At the transition-state theory on optB88-vdW//r²SCAN+rVV10 level, (cyclopentadienyl)tris(dimethylamido)hafnium adsorbed on a full inhibitor layer of butanoic acid (bound by nPrCOOH → C4H7O2* + ½ H2; 6.1 per nm²), less one molecule per cell, on bare copper(111) (simulation cell cross-section 1.48 nm²) (remark: not checked against measurements; with estimated vibrations) shows a log10 of the molecular desorption rate constant in s⁻¹ at 150 °C of 10.5 and a log10 of the molecular desorption rate constant in s⁻¹ at 250 °C of 12.2. According to transition-state theory on HSE06-D3(BJ)//r²SCAN+rVV10, tetrakis(dimethylamido)hafnium adsorbed on a full inhibitor layer of butyltrihydroxysilane (bound by Si(nBu)(OH)3 + OH* → SiC4H11O3* + H2O; 4.2 per nm²) on a-HfO2 slab with 6.7 surface OH per nm² (simulation cell cross-section 1.19 nm²) (remark: not checked against measurements; one patch of a glass that a learned potential made; the reference layer relaxed to a lower form; with estimated vibrations) has a log10 of the molecular desorption rate constant in s⁻¹ at 150 °C of 11.6. According to transition-state theory on optB88-vdW//r²SCAN+rVV10, MoO2Cl2 adsorbed on a full inhibitor layer of 1-octanethiol (bound by OctSH → C8H17S* + ½ H2; 5.6 per nm²), less one molecule per cell, on clean TiN (100) facet (simulation cell cross-section 1.78 nm²) (remark: not checked against measurements; the adsorbed precursor has a lower state, perhaps behind a barrier; the reference layer relaxed to a lower form; with estimated vibrations) has a log10 of the molecular desorption rate constant in s⁻¹ at 250 °C of 12.4. According to transition-state theory on HSE06-D3(BJ)//r²SCAN+rVV10, tetrakis(ethylmethylamido)hafnium adsorbed on alpha-cristobalite SiO2(101) with 4.9 surface NH2 sites/nm² (simulation cell cross-section 1.63 nm²) (remark: not checked against measurements; the slab has a lower form; the surface is metastable, as it has a lower form) has a log10 of the molecular desorption rate constant in s⁻¹ at 150 °C of 11.2.